Computed values

| crystal | system | theory | remark | lowest stable charge [e] |
|---|---|---|---|---|
| A-type La2O3 | F in an interstitial position | r2SCAN with HSE06 band edges | a lower state may be missing | -1 |